Relaxed structures from a DFT study of Zn at the Σ9 (114)[1-10] symmetric tilt grain boundary in fcc Rh

They can include metastable forms and reference structures, such as a clean host or a free molecule. Learned potentials proposed many of the starting structures, and made any amorphous part.

A periodic cell (Rh215Zn), relaxed in r2SCAN with the first 32 atoms held:
216
Lattice="10.7498 0 0 5.3749 11.4019 0 0 0 24.5042" pbc="T T T"
Rh 3.359 2.843 0.064
Rh 6.047 2.843 0.064
Rh 8.734 2.843 0.064
Rh 11.422 2.843 0.064
Rh 6.047 10.683 0.658
Rh 8.734 10.683 0.658
Rh 11.422 10.683 0.658
Rh 14.109 10.683 0.658
Rh 3.359 6.33 1.08
Rh 6.047 6.33 1.08
Rh 8.734 6.33 1.08
Rh 11.422 6.33 1.08
Rh 2.016 1.375 1.727
Rh 4.703 1.375 1.727
Rh 7.39 1.375 1.727
Rh 10.078 1.375 1.727
Rh 3.359 7.076 22.777
Rh 6.047 7.076 22.777
Rh 8.734 7.076 22.777
Rh 11.422 7.076 22.777
Rh 2.016 0.629 23.424
Rh 4.703 0.629 23.424
Rh 7.39 0.629 23.424
Rh 10.078 0.629 23.424
Rh 4.703 4.982 23.847
Rh 7.39 4.982 23.847
Rh 10.078 4.982 23.847
Rh 12.766 4.982 23.847
Rh 4.703 8.544 24.44
Rh 7.39 8.544 24.44
Rh 10.078 8.544 24.44
Rh 12.766 8.544 24.44
Rh 2.014 4.123 2.224
Rh 4.702 4.122 2.225
Rh 7.389 4.122 2.226
Rh 10.076 4.122 2.223
Rh 6.046 8.625 2.245
Rh 8.731 8.625 2.241
Rh 11.42 8.624 2.239
Rh 14.11 8.625 2.241
Rh 6.047 11.063 3.199
Rh 8.734 11.064 3.199
Rh 11.422 11.063 3.199
Rh 14.11 11.064 3.199
Rh 4.703 6.623 3.374
Rh 7.39 6.623 3.374
Rh 10.079 6.621 3.374
Rh 12.764 6.622 3.374
Rh 3.36 2.266 3.844
Rh 6.047 2.267 3.845
Rh 8.734 2.266 3.844
Rh 11.421 2.267 3.843
Rh 10.078 9.166 4.442
Rh 12.764 9.166 4.442
Rh 4.699 9.17 4.45
Rh 7.394 9.17 4.45
Rh 3.359 4.725 4.649
Rh 8.733 4.725 4.649
Rh 6.046 4.726 4.651
Rh 11.421 4.726 4.652
Rh 2.015 0.381 5.333
Rh 4.703 0.378 5.331
Rh 7.391 0.378 5.331
Rh 10.079 0.381 5.334
Rh 6.047 7.226 5.627
Rh 8.735 7.224 5.625
Rh 11.421 7.229 5.632
Rh 14.107 7.224 5.625
Rh 2.013 2.85 6.123
Rh 4.702 2.849 6.127
Rh 7.391 2.849 6.127
Rh 10.079 2.85 6.123
Rh 6.047 9.876 6.63
Rh 8.732 9.876 6.626
Rh 11.421 9.88 6.632
Rh 14.111 9.877 6.626
Rh 4.704 5.324 6.921
Rh 7.389 5.323 6.921
Rh 10.075 5.322 6.921
Rh 12.767 5.322 6.921
Rh 0.672 0.979 7.614
Rh 3.36 0.979 7.609
Rh 6.047 0.969 7.613
Rh 8.734 0.979 7.609
Rh 4.701 7.937 7.811
Rh 7.392 7.937 7.812
Rh 10.083 7.941 7.816
Rh 12.761 7.94 7.816
Rh 3.355 3.442 8.399
Rh 6.047 3.438 8.405
Rh 8.738 3.442 8.398
Rh 11.422 3.452 8.406
Rh 7.397 10.48 8.883
Rh 10.075 10.48 8.891
Rh 12.768 10.48 8.891
Rh 15.446 10.48 8.883
Rh 3.358 6.037 9.05
Rh 6.046 6.039 9.053
Rh 8.734 6.037 9.05
Rh 11.421 6.031 9.055
Rh 2.019 1.571 10.034
Rh 4.697 1.614 10.005
Rh 7.396 1.613 10.004
Rh 10.073 1.569 10.036
Rh 6.047 8.476 10.017
Rh 8.742 8.473 10.014
Rh 11.422 8.48 10.028
Rh 14.102 8.473 10.014
Rh 4.704 4.325 10.525
Rh 7.389 4.325 10.525
Rh 10.075 4.316 10.527
Rh 12.768 4.317 10.527
Zn 11.422 10.827 11.134
Rh 8.728 10.744 11.187
Rh 14.114 10.744 11.187
Rh 6.046 10.776 11.172
Rh 3.357 6.406 11.589
Rh 6.046 6.412 11.595
Rh 8.736 6.406 11.589
Rh 11.421 6.419 11.6
Rh 3.363 2.849 12.188
Rh 6.045 2.838 12.185
Rh 8.728 2.849 12.188
Rh 11.421 2.854 12.189
Rh 4.703 8.541 12.324
Rh 7.389 8.541 12.324
Rh 10.076 8.545 12.322
Rh 12.766 8.544 12.322
Rh 2.014 0.719 12.911
Rh 4.703 0.703 12.895
Rh 7.389 0.703 12.894
Rh 10.077 0.719 12.911
Rh 4.701 5.069 13.332
Rh 7.392 5.068 13.332
Rh 10.078 5.072 13.336
Rh 12.764 5.072 13.336
Rh 6.046 10.026 13.973
Rh 8.732 10.032 13.97
Rh 11.421 10.016 13.973
Rh 14.109 10.032 13.97
Rh 2.017 2.778 14.491
Rh 4.704 2.778 14.493
Rh 7.388 2.779 14.493
Rh 10.076 2.778 14.491
Rh 6.047 7.278 14.472
Rh 8.734 7.279 14.494
Rh 11.422 7.283 14.474
Rh 14.11 7.279 14.496
Rh 2.015 0.338 15.448
Rh 4.707 0.339 15.442
Rh 7.386 0.339 15.442
Rh 10.078 0.339 15.448
Rh 3.357 4.779 15.627
Rh 6.047 4.775 15.628
Rh 8.736 4.78 15.627
Rh 11.422 4.779 15.628
Rh 4.703 9.135 16.093
Rh 7.392 9.134 16.093
Rh 10.077 9.134 16.097
Rh 12.767 9.134 16.097
Rh 3.36 2.234 16.693
Rh 6.046 2.232 16.695
Rh 8.733 2.234 16.693
Rh 11.421 2.234 16.695
Rh 4.704 6.674 16.898
Rh 7.388 6.674 16.899
Rh 10.076 6.675 16.905
Rh 12.765 6.675 16.905
Rh 6.046 11.022 17.577
Rh 8.733 11.022 17.576
Rh 11.421 11.023 17.576
Rh 14.108 11.022 17.576
Rh 2.015 4.175 17.879
Rh 4.703 4.175 17.878
Rh 7.391 4.175 17.878
Rh 10.078 4.175 17.879
Rh 11.421 8.55 18.378
Rh 6.046 8.551 18.378
Rh 8.734 8.551 18.378
Rh 14.109 8.551 18.378
Rh 2.015 1.522 18.878
Rh 4.702 1.522 18.878
Rh 7.39 1.522 18.878
Rh 10.077 1.522 18.878
Rh 3.36 6.078 19.177
Rh 6.047 6.079 19.175
Rh 8.733 6.078 19.177
Rh 11.421 6.078 19.178
Rh 7.391 10.426 19.851
Rh 10.078 10.425 19.852
Rh 12.765 10.425 19.852
Rh 15.452 10.425 19.851
Rh 3.359 3.463 20.061
Rh 6.046 3.463 20.06
Rh 8.734 3.463 20.061
Rh 11.421 3.464 20.061
Rh 4.702 7.967 20.659
Rh 7.389 7.967 20.659
Rh 10.076 7.967 20.659
Rh 12.764 7.967 20.659
Rh 0.671 0.919 21.131
Rh 3.358 0.918 21.131
Rh 6.046 0.918 21.13
Rh 8.733 0.918 21.131
Rh 4.702 5.361 21.307
Rh 7.39 5.361 21.307
Rh 10.077 5.36 21.308
Rh 12.765 5.36 21.308
Rh 2.015 2.922 22.265
Rh 4.702 2.923 22.264
Rh 7.39 2.923 22.264
Rh 10.077 2.922 22.265
Rh 6.046 9.822 22.277
Rh 8.733 9.821 22.28
Rh 11.421 9.822 22.283
Rh 14.108 9.822 22.279

A periodic cell (Rh215Zn), relaxed in r2SCAN with the first 32 atoms held:
216
Lattice="10.7498 0 0 5.3749 11.4019 0 0 0 24.5042" pbc="T T T"
Rh 3.359 2.843 0.064
Rh 6.047 2.843 0.064
Rh 8.734 2.843 0.064
Rh 11.422 2.843 0.064
Rh 6.047 10.683 0.658
Rh 8.734 10.683 0.658
Rh 11.422 10.683 0.658
Rh 14.109 10.683 0.658
Rh 3.359 6.33 1.08
Rh 6.047 6.33 1.08
Rh 8.734 6.33 1.08
Rh 11.422 6.33 1.08
Rh 2.016 1.375 1.727
Rh 4.703 1.375 1.727
Rh 7.39 1.375 1.727
Rh 10.078 1.375 1.727
Rh 3.359 7.076 22.777
Rh 6.047 7.076 22.777
Rh 8.734 7.076 22.777
Rh 11.422 7.076 22.777
Rh 2.016 0.629 23.424
Rh 4.703 0.629 23.424
Rh 7.39 0.629 23.424
Rh 10.078 0.629 23.424
Rh 4.703 4.982 23.847
Rh 7.39 4.982 23.847
Rh 10.078 4.982 23.847
Rh 12.766 4.982 23.847
Rh 4.703 8.544 24.44
Rh 7.39 8.544 24.44
Rh 10.078 8.544 24.44
Rh 12.766 8.544 24.44
Rh 2.014 4.12 2.227
Rh 4.702 4.12 2.226
Rh 7.39 4.119 2.227
Rh 10.077 4.121 2.227
Rh 6.046 8.622 2.24
Rh 8.733 8.622 2.239
Rh 11.42 8.623 2.24
Rh 14.108 8.622 2.24
Rh 6.047 11.059 3.199
Rh 8.734 11.059 3.198
Rh 11.422 11.06 3.199
Rh 14.109 11.059 3.198
Rh 4.703 6.619 3.374
Rh 7.39 6.618 3.374
Rh 10.078 6.619 3.375
Rh 12.765 6.619 3.375
Rh 3.358 2.263 3.846
Rh 6.047 2.262 3.847
Rh 8.735 2.262 3.846
Rh 11.422 2.264 3.845
Rh 4.702 9.161 4.443
Rh 7.39 9.161 4.443
Rh 10.078 9.162 4.444
Rh 12.765 9.162 4.444
Rh 3.358 4.721 4.652
Rh 6.046 4.721 4.651
Rh 8.734 4.721 4.652
Rh 11.421 4.722 4.654
Rh 2.015 0.372 5.328
Rh 4.702 0.374 5.33
Rh 7.392 0.373 5.33
Rh 10.079 0.372 5.328
Rh 6.047 7.222 5.63
Rh 8.735 7.219 5.627
Rh 11.421 7.221 5.629
Rh 14.108 7.219 5.627
Rh 2.014 2.845 6.13
Rh 4.702 2.847 6.127
Rh 7.391 2.847 6.127
Rh 10.079 2.845 6.13
Rh 6.047 9.866 6.63
Rh 8.733 9.868 6.627
Rh 11.421 9.873 6.629
Rh 14.109 9.868 6.627
Rh 4.702 5.315 6.925
Rh 7.39 5.315 6.925
Rh 10.078 5.315 6.928
Rh 12.764 5.316 6.928
Rh 0.672 0.968 7.603
Rh 3.362 0.967 7.594
Rh 6.047 0.972 7.602
Rh 8.732 0.966 7.593
Rh 4.698 7.924 7.814
Rh 7.396 7.924 7.814
Rh 10.08 7.931 7.813
Rh 12.764 7.931 7.813
Rh 3.355 3.42 8.418
Rh 6.047 3.429 8.412
Rh 8.739 3.42 8.418
Rh 11.422 3.425 8.427
Rh 7.39 10.472 8.878
Rh 10.079 10.478 8.882
Rh 12.764 10.477 8.882
Rh 15.452 10.472 8.878
Rh 3.361 6.034 9.055
Rh 6.047 6.034 9.054
Rh 8.732 6.035 9.055
Rh 11.421 6.027 9.059
Rh 2.022 1.557 10.011
Rh 4.703 1.574 10.031
Rh 7.393 1.574 10.031
Rh 10.073 1.555 10.011
Rh 6.048 8.477 10.017
Rh 8.736 8.475 10.018
Rh 11.422 8.474 10.016
Rh 14.109 8.475 10.018
Rh 4.696 4.321 10.522
Rh 7.399 4.321 10.522
Rh 10.081 4.312 10.548
Rh 12.763 4.311 10.548
Rh 6.047 10.774 11.175
Rh 8.731 10.772 11.176
Rh 11.422 10.771 11.179
Rh 14.112 10.771 11.176
Rh 3.36 6.412 11.592
Rh 6.047 6.412 11.592
Rh 8.733 6.412 11.592
Rh 11.421 6.409 11.586
Rh 3.395 2.863 12.202
Rh 6.046 2.866 12.192
Rh 8.698 2.862 12.202
Zn 11.421 2.85 12.151
Rh 4.701 8.549 12.322
Rh 7.391 8.549 12.322
Rh 10.078 8.55 12.321
Rh 12.764 8.55 12.321
Rh 2.004 0.743 12.894
Rh 4.699 0.721 12.908
Rh 7.393 0.721 12.908
Rh 10.088 0.743 12.893
Rh 4.702 5.083 13.341
Rh 7.393 5.084 13.341
Rh 10.081 5.099 13.342
Rh 12.763 5.1 13.342
Rh 6.046 10.043 13.96
Rh 8.735 10.034 13.977
Rh 11.421 10.03 13.976
Rh 14.108 10.033 13.977
Rh 2.005 2.795 14.484
Rh 4.697 2.785 14.497
Rh 7.397 2.786 14.497
Rh 10.089 2.795 14.484
Rh 6.048 7.282 14.479
Rh 8.729 7.303 14.505
Rh 11.422 7.279 14.476
Rh 14.115 7.303 14.505
Rh 4.701 0.346 15.447
Rh 7.393 0.346 15.447
Rh 2.014 0.353 15.438
Rh 10.079 0.353 15.438
Rh 3.357 4.788 15.626
Rh 6.047 4.784 15.628
Rh 8.738 4.788 15.627
Rh 11.422 4.786 15.626
Rh 4.706 9.143 16.089
Rh 7.389 9.143 16.089
Rh 10.077 9.142 16.091
Rh 12.767 9.142 16.091
Rh 3.361 2.239 16.7
Rh 6.047 2.241 16.695
Rh 8.732 2.239 16.7
Rh 11.422 2.248 16.692
Rh 4.704 6.683 16.907
Rh 7.388 6.683 16.907
Rh 10.076 6.684 16.907
Rh 12.765 6.684 16.907
Rh 6.046 11.03 17.572
Rh 8.73 11.029 17.575
Rh 11.421 11.027 17.576
Rh 14.112 11.029 17.575
Rh 2.017 4.183 17.881
Rh 4.704 4.184 17.88
Rh 7.39 4.184 17.88
Rh 10.077 4.183 17.881
Rh 6.046 8.559 18.376
Rh 8.734 8.558 18.377
Rh 11.422 8.557 18.377
Rh 14.109 8.557 18.377
Rh 2.013 1.526 18.878
Rh 4.697 1.53 18.871
Rh 7.396 1.53 18.871
Rh 10.079 1.526 18.878
Rh 3.36 6.085 19.178
Rh 6.047 6.086 19.18
Rh 8.734 6.085 19.178
Rh 11.422 6.084 19.179
Rh 10.078 10.43 19.849
Rh 12.766 10.43 19.85
Rh 7.39 10.43 19.85
Rh 15.455 10.43 19.851
Rh 3.358 3.467 20.062
Rh 6.046 3.464 20.062
Rh 8.734 3.468 20.062
Rh 11.421 3.466 20.062
Rh 4.702 7.972 20.662
Rh 7.389 7.972 20.662
Rh 10.076 7.972 20.66
Rh 12.764 7.972 20.66
Rh 0.671 0.921 21.132
Rh 3.36 0.922 21.13
Rh 6.046 0.922 21.125
Rh 8.732 0.922 21.13
Rh 4.703 5.362 21.308
Rh 7.39 5.362 21.308
Rh 10.078 5.363 21.307
Rh 12.765 5.363 21.307
Rh 2.015 2.924 22.265
Rh 4.703 2.924 22.264
Rh 7.39 2.924 22.264
Rh 10.077 2.924 22.265
Rh 6.046 9.825 22.282
Rh 8.733 9.824 22.278
Rh 11.421 9.826 22.278
Rh 14.109 9.824 22.277

A slab (Rh215Zn, net moment 3.9 μB), relaxed in r2SCAN with the first 32 atoms held:
216
Lattice="10.7498 0 0 5.3749 11.4019 0 0 0 37.09" pbc="T T F"
Rh 3.36 7.096 17.914
Rh 6.048 7.096 17.914
Rh 8.735 7.096 17.914
Rh 11.423 7.096 17.914
Rh 2.017 0.627 18.522
Rh 4.704 0.627 18.522
Rh 7.391 0.627 18.522
Rh 10.079 0.627 18.522
Rh 4.704 5.004 19.015
Rh 7.391 5.004 19.015
Rh 10.079 5.004 19.015
Rh 12.767 5.004 19.015
Rh 4.704 8.548 19.587
Rh 7.391 8.548 19.587
Rh 10.079 8.548 19.587
Rh 12.767 8.548 19.587
Rh 3.36 2.859 19.709
Rh 6.048 2.859 19.709
Rh 8.735 2.859 19.709
Rh 11.423 2.859 19.709
Rh 6.048 10.693 20.263
Rh 8.735 10.693 20.263
Rh 11.423 10.693 20.263
Rh 14.11 10.693 20.263
Rh 3.36 6.315 20.772
Rh 6.048 6.315 20.772
Rh 8.735 6.315 20.772
Rh 11.423 6.315 20.772
Rh 2.017 1.376 21.355
Rh 4.704 1.376 21.355
Rh 7.391 1.376 21.355
Rh 10.079 1.376 21.355
Rh 3.394 5.969 6.487
Rh 6.048 5.97 6.508
Rh 8.702 5.969 6.487
Zn 11.422 5.97 6.467
Rh 3.363 3.242 7.39
Rh 6.048 3.243 7.389
Rh 8.733 3.242 7.39
Rh 11.423 3.201 7.392
Rh 4.693 7.899 7.702
Rh 7.402 7.899 7.702
Rh 10.072 7.915 7.708
Rh 12.772 7.916 7.707
Rh 2.024 0.868 7.96
Rh 4.707 0.884 7.963
Rh 7.389 0.884 7.963
Rh 10.071 0.868 7.96
Rh 4.691 5.331 8.579
Rh 7.405 5.331 8.579
Rh 10.088 5.32 8.564
Rh 12.758 5.32 8.563
Rh 6.048 9.928 8.889
Rh 8.732 9.936 8.898
Rh 11.423 9.922 8.878
Rh 14.114 9.935 8.898
Rh 2.017 2.853 9.568
Rh 4.705 2.857 9.578
Rh 7.391 2.857 9.578
Rh 10.079 2.853 9.568
Rh 6.048 7.317 9.895
Rh 8.74 7.313 9.895
Rh 11.423 7.31 9.877
Rh 14.106 7.313 9.895
Rh 2.019 0.304 10.418
Rh 4.706 0.313 10.425
Rh 7.39 0.313 10.425
Rh 10.076 0.304 10.418
Rh 3.364 4.773 10.819
Rh 6.048 4.779 10.807
Rh 8.731 4.773 10.819
Rh 11.423 4.776 10.801
Rh 4.705 9.208 11.22
Rh 7.392 9.208 11.22
Rh 10.08 9.21 11.216
Rh 12.767 9.21 11.217
Rh 11.423 2.227 11.748
Rh 3.358 2.221 11.753
Rh 6.048 2.223 11.756
Rh 8.738 2.221 11.754
Rh 4.702 6.694 12.117
Rh 7.393 6.694 12.118
Rh 10.082 6.69 12.116
Rh 12.763 6.689 12.116
Rh 6.048 11.082 12.633
Rh 8.735 11.079 12.637
Rh 11.423 11.079 12.636
Rh 14.11 11.079 12.638
Rh 2.014 4.149 13.04
Rh 10.082 4.149 13.04
Rh 4.699 4.154 13.032
Rh 7.397 4.154 13.032
Rh 6.048 8.591 13.506
Rh 8.736 8.591 13.503
Rh 11.423 8.592 13.505
Rh 14.11 8.591 13.503
Rh 2.016 1.557 13.975
Rh 4.703 1.558 13.976
Rh 7.392 1.558 13.976
Rh 10.08 1.557 13.975
Rh 6.047 6.079 14.35
Rh 3.359 6.081 14.35
Rh 8.736 6.081 14.35
Rh 11.422 6.081 14.351
Rh 7.392 10.46 14.946
Rh 10.079 10.46 14.946
Rh 12.767 10.46 14.946
Rh 15.454 10.46 14.947
Rh 3.361 3.476 15.216
Rh 6.048 3.479 15.211
Rh 8.734 3.477 15.216
Rh 11.423 3.475 15.216
Rh 4.704 7.988 15.783
Rh 7.391 7.988 15.783
Rh 10.079 7.989 15.783
Rh 12.766 7.989 15.783
Rh 0.673 0.944 16.234
Rh 3.361 0.944 16.235
Rh 6.048 0.946 16.233
Rh 8.735 0.944 16.235
Rh 4.703 5.369 16.477
Rh 7.391 5.369 16.477
Rh 10.079 5.369 16.478
Rh 12.766 5.369 16.478
Rh 2.017 2.935 17.415
Rh 4.704 2.936 17.415
Rh 7.392 2.935 17.415
Rh 10.079 2.935 17.415
Rh 6.047 9.838 17.383
Rh 8.735 9.837 17.384
Rh 11.422 9.838 17.381
Rh 14.11 9.837 17.384
Rh 2.016 4.138 21.917
Rh 4.703 4.139 21.918
Rh 7.391 4.139 21.918
Rh 10.078 4.138 21.916
Rh 6.048 8.629 21.876
Rh 8.735 8.629 21.876
Rh 11.423 8.628 21.876
Rh 14.11 8.629 21.876
Rh 6.047 11.061 22.809
Rh 8.735 11.061 22.809
Rh 11.422 11.061 22.809
Rh 14.109 11.062 22.809
Rh 4.704 6.648 23.067
Rh 7.391 6.648 23.067
Rh 10.078 6.648 23.067
Rh 12.766 6.648 23.067
Rh 3.36 2.279 23.474
Rh 6.047 2.279 23.474
Rh 8.735 2.279 23.474
Rh 11.422 2.279 23.474
Rh 4.704 9.169 24.077
Rh 7.391 9.169 24.077
Rh 10.079 9.169 24.077
Rh 12.766 9.169 24.077
Rh 3.36 4.753 24.351
Rh 6.048 4.753 24.351
Rh 8.735 4.753 24.351
Rh 11.423 4.753 24.351
Rh 2.016 0.363 24.935
Rh 4.704 0.363 24.935
Rh 7.391 0.363 24.935
Rh 10.079 0.363 24.935
Rh 6.047 7.27 25.341
Rh 8.735 7.27 25.341
Rh 11.422 7.27 25.341
Rh 14.11 7.27 25.341
Rh 2.016 2.875 25.753
Rh 4.704 2.875 25.753
Rh 7.391 2.875 25.753
Rh 10.079 2.875 25.753
Rh 6.047 9.843 26.273
Rh 8.735 9.843 26.273
Rh 11.422 9.843 26.273
Rh 14.11 9.842 26.273
Rh 4.703 5.375 26.631
Rh 7.391 5.375 26.631
Rh 10.078 5.375 26.631
Rh 12.766 5.375 26.631
Rh 0.673 0.959 27.149
Rh 3.36 0.959 27.149
Rh 6.048 0.959 27.149
Rh 8.735 0.959 27.149
Rh 4.703 7.888 27.569
Rh 7.39 7.888 27.569
Rh 10.078 7.887 27.569
Rh 12.765 7.887 27.569
Rh 3.36 3.464 27.985
Rh 6.047 3.464 27.985
Rh 8.735 3.464 27.985
Rh 11.422 3.464 27.985
Rh 7.392 10.46 28.475
Rh 10.079 10.46 28.475
Rh 12.766 10.46 28.475
Rh 15.454 10.46 28.475
Rh 3.36 6.038 28.926
Rh 6.048 6.038 28.926
Rh 8.735 6.038 28.926
Rh 11.422 6.038 28.926
Rh 2.017 1.623 29.428
Rh 4.705 1.623 29.428
Rh 7.392 1.623 29.428
Rh 10.079 1.623 29.428
Rh 6.048 8.568 29.726
Rh 8.735 8.568 29.726
Rh 11.423 8.568 29.726
Rh 14.11 8.568 29.726
Rh 2.016 4.142 30.103
Rh 4.704 4.142 30.103
Rh 7.391 4.142 30.103
Rh 10.079 4.142 30.103
Rh 6.048 11.107 30.59
Rh 8.735 11.107 30.59
Rh 11.423 11.107 30.59
Rh 14.11 11.107 30.59

A slab (Rh215Zn, net moment 4.2 μB), relaxed in r2SCAN with the first 32 atoms held:
216
Lattice="10.7498 0 0 5.3749 11.4019 0 0 0 37.09" pbc="T T F"
Rh 3.36 7.096 17.914
Rh 6.048 7.096 17.914
Rh 8.735 7.096 17.914
Rh 11.423 7.096 17.914
Rh 2.017 0.627 18.522
Rh 4.704 0.627 18.522
Rh 7.391 0.627 18.522
Rh 10.079 0.627 18.522
Rh 4.704 5.004 19.015
Rh 7.391 5.004 19.015
Rh 10.079 5.004 19.015
Rh 12.767 5.004 19.015
Rh 4.704 8.548 19.587
Rh 7.391 8.548 19.587
Rh 10.079 8.548 19.587
Rh 12.767 8.548 19.587
Rh 3.36 2.859 19.709
Rh 6.048 2.859 19.709
Rh 8.735 2.859 19.709
Rh 11.423 2.859 19.709
Rh 6.048 10.693 20.263
Rh 8.735 10.693 20.263
Rh 11.423 10.693 20.263
Rh 14.11 10.693 20.263
Rh 3.36 6.315 20.772
Rh 6.048 6.315 20.772
Rh 8.735 6.315 20.772
Rh 11.423 6.315 20.772
Rh 2.017 1.376 21.355
Rh 4.704 1.376 21.355
Rh 7.391 1.376 21.355
Rh 10.079 1.376 21.355
Rh 3.361 5.947 6.498
Rh 6.048 5.947 6.498
Rh 8.736 5.947 6.498
Rh 11.423 5.947 6.498
Rh 3.361 3.238 7.383
Rh 6.048 3.238 7.383
Rh 8.735 3.238 7.383
Rh 11.423 3.238 7.383
Rh 4.704 7.885 7.695
Rh 7.391 7.885 7.695
Rh 10.079 7.885 7.695
Rh 12.766 7.885 7.695
Rh 2.017 0.884 7.955
Rh 4.704 0.884 7.955
Rh 7.392 0.884 7.955
Rh 10.079 0.884 7.955
Rh 4.705 5.326 8.581
Rh 7.392 5.326 8.581
Rh 10.08 5.326 8.581
Rh 12.767 5.326 8.581
Rh 6.048 9.922 8.884
Rh 8.736 9.922 8.885
Rh 11.423 9.922 8.885
Rh 14.111 9.922 8.885
Rh 2.017 2.854 9.572
Rh 4.705 2.854 9.572
Rh 7.392 2.854 9.572
Rh 10.079 2.854 9.572
Rh 6.049 7.318 9.897
Rh 8.736 7.318 9.897
Rh 11.423 7.318 9.897
Rh 14.111 7.318 9.897
Rh 2.017 0.31 10.415
Rh 4.705 0.31 10.415
Rh 7.392 0.31 10.415
Rh 10.079 0.31 10.415
Rh 3.361 4.776 10.81
Rh 6.048 4.776 10.81
Rh 8.736 4.776 10.81
Rh 11.423 4.776 10.81
Rh 4.705 9.211 11.215
Rh 7.393 9.211 11.215
Rh 10.08 9.211 11.215
Rh 12.767 9.211 11.215
Rh 3.361 2.223 11.752
Rh 6.048 2.223 11.752
Rh 8.736 2.223 11.752
Rh 11.423 2.223 11.752
Rh 4.704 6.69 12.118
Rh 7.392 6.69 12.118
Rh 10.079 6.69 12.118
Rh 12.767 6.69 12.118
Rh 6.048 11.081 12.631
Rh 8.736 11.081 12.632
Rh 11.423 11.081 12.632
Rh 14.11 11.081 12.632
Rh 2.017 4.149 13.04
Rh 4.705 4.149 13.04
Rh 7.392 4.149 13.04
Rh 10.079 4.149 13.04
Rh 6.048 8.592 13.502
Rh 8.736 8.592 13.502
Rh 11.423 8.592 13.502
Rh 14.111 8.592 13.502
Rh 2.017 1.558 13.974
Rh 4.704 1.558 13.975
Rh 7.392 1.558 13.975
Rh 10.079 1.558 13.974
Rh 3.36 6.081 14.351
Rh 6.047 6.081 14.351
Rh 8.735 6.08 14.351
Rh 11.422 6.08 14.351
Rh 7.393 10.46 14.943
Rh 10.08 10.46 14.943
Rh 12.767 10.46 14.943
Rh 15.455 10.46 14.943
Rh 3.361 3.476 15.217
Rh 6.048 3.476 15.217
Rh 8.736 3.476 15.217
Rh 11.423 3.476 15.217
Rh 4.704 7.988 15.781
Rh 7.391 7.988 15.781
Rh 10.079 7.988 15.782
Rh 12.766 7.988 15.782
Rh 0.673 0.943 16.233
Rh 3.361 0.943 16.233
Rh 6.048 0.944 16.233
Rh 8.735 0.943 16.233
Rh 4.704 5.369 16.478
Rh 7.391 5.368 16.478
Rh 10.079 5.368 16.479
Rh 12.766 5.368 16.478
Rh 2.017 2.934 17.414
Rh 4.704 2.934 17.415
Rh 7.392 2.934 17.414
Rh 10.079 2.934 17.414
Rh 6.047 9.837 17.377
Rh 8.734 9.837 17.382
Rh 11.422 9.837 17.379
Rh 14.11 9.836 17.383
Rh 2.016 4.139 21.916
Rh 4.704 4.14 21.918
Rh 7.391 4.139 21.919
Rh 10.078 4.139 21.916
Rh 6.048 8.629 21.881
Rh 8.734 8.629 21.877
Rh 11.423 8.629 21.876
Rh 14.111 8.629 21.877
Rh 6.047 11.061 22.809
Rh 8.734 11.061 22.808
Rh 11.422 11.061 22.808
Rh 14.11 11.061 22.808
Rh 4.703 6.65 23.067
Rh 7.392 6.65 23.067
Rh 10.081 6.648 23.068
Rh 12.764 6.648 23.068
Rh 3.36 2.277 23.474
Rh 6.048 2.279 23.473
Rh 8.735 2.277 23.474
Rh 11.423 2.279 23.473
Rh 4.699 9.173 24.085
Rh 7.396 9.173 24.085
Rh 10.081 9.168 24.077
Rh 12.764 9.168 24.077
Rh 3.361 4.751 24.344
Rh 6.048 4.753 24.348
Rh 8.735 4.751 24.344
Rh 11.423 4.755 24.351
Rh 2.015 0.367 24.935
Rh 4.705 0.361 24.934
Rh 7.39 0.361 24.934
Rh 10.08 0.367 24.935
Rh 6.047 7.269 25.338
Rh 8.74 7.266 25.341
Rh 14.105 7.267 25.342
Rh 11.423 7.273 25.352
Rh 2.015 2.873 25.752
Rh 4.704 2.874 25.753
Rh 7.392 2.874 25.753
Rh 10.081 2.872 25.752
Rh 6.048 9.843 26.274
Rh 8.732 9.842 26.266
Rh 11.422 9.846 26.276
Rh 14.113 9.842 26.266
Rh 4.704 5.375 26.624
Rh 7.391 5.375 26.624
Rh 10.075 5.366 26.628
Rh 12.77 5.366 26.628
Rh 3.365 0.954 27.148
Rh 8.73 0.955 27.148
Rh 0.673 0.959 27.154
Rh 6.048 0.952 27.158
Rh 4.703 7.889 27.562
Rh 7.39 7.889 27.562
Rh 10.081 7.891 27.579
Rh 12.761 7.891 27.579
Rh 3.359 3.469 27.98
Rh 6.047 3.464 27.99
Rh 8.736 3.469 27.981
Rh 11.422 3.468 27.988
Rh 7.402 10.463 28.469
Rh 10.084 10.456 28.495
Rh 12.761 10.455 28.495
Rh 15.443 10.463 28.47
Rh 3.359 6.041 28.923
Rh 6.048 6.038 28.914
Rh 8.736 6.041 28.922
Rh 11.423 6.024 28.917
Rh 2.027 1.626 29.425
Rh 4.703 1.629 29.397
Rh 7.394 1.629 29.397
Rh 10.07 1.626 29.426
Rh 6.048 8.573 29.718
Rh 8.725 8.567 29.715
Rh 11.422 8.555 29.741
Rh 14.12 8.568 29.715
Rh 2.022 4.142 30.104
Rh 10.074 4.142 30.104
Rh 4.707 4.153 30.106
Rh 7.389 4.153 30.107
Rh 6.048 11.114 30.583
Rh 8.704 11.1 30.599
Zn 11.423 11.145 30.634
Rh 14.141 11.1 30.6
